* bond cleavage in gaseous SiCl2(NH2)2⁻ yielding SiCl(NH2)2⁻ and a neutral Cl atom: ωB97M-V//ωB97X-D3(BJ) (remark: not checked against measurements; the ion is at best metastable) fragmentation energy at 0 K 3.15 eV
* gas-phase dissociation AsH2(OSiMe3)⁻ → AsH2⁻ + OSiMe3: ωB97M-V//ωB97X-D3(BJ) (remark: not checked against measurements) fragmentation energy at 0 K 2.23 eV